We ran r2SCAN meta-GGA on the (001) surface of Hf3MoZn2 (space group Cmmm) and found that its surface energy σ is 1.8 J/m².
We ran r2SCAN meta-GGA on La$_3$IrSn(1 0 1) surface (space group Pnma, #62) and found that its surface energy σ is 0.8 J/m².
We ran r2SCAN meta-GGA on SrZr$_2$O$_5$(0 4 1) surface (space group Cmcm, #63) and found that its surface energy σ is 1.1 J/m².
We ran r2SCAN meta-GGA on Ta$_2$Au(1 1 1) surface (space group P4$_2$/mnm, #136) and found that its surface energy σ is 2.5 J/m².
When the (100) surface of La4O4Se2S (space group Amm2) is calculated with r2SCAN meta-GGA, the surface energy σ is 0.8 J/m².
We ran r2SCAN meta-GGA on CuIn$_5$Se$_4$S$_4$(0 0 1) surface (space group P$\bar{4}$2m, #111) (remark: may be polar) and found that its surface energy σ is 0.3 J/m².
We ran DFT (PBEsol) on Pm$_3$Er(20$\bar{2}$1) surface (space group P6$_3$/mmc, #194) and found that its surface energy σ is 1.0 J/m².
When BaY$_6$Mg$_2$O$_{12}$(10$\bar{1}$0) surface (space group P$\bar{6}$, #174) is calculated with r2SCAN meta-GGA (remark: perhaps lowered by a distortion), the surface energy σ is 1.0 J/m².